compound & case & functional & remark & isotropic hyperfine interaction with the ²⁹Si nucleus [MHz] & A_dip(²⁹Si) (A∥ = A_iso + 2A_dip) [MHz] \\
\hline
Si & complex formed by a substitutional Se dopant and a substitutional Bi dopant, charge 0, spin 1/2, about C3v symmetry, nucleus: Si with 4 Si at 2.36 Å, 3.66 Å from the atom with the most spin, mean of 6 alike & r2SCAN on HSE06 geometries & probably depends on the cell's size; the isotropic part lacks core polarization & -14.6 & -0.75 \\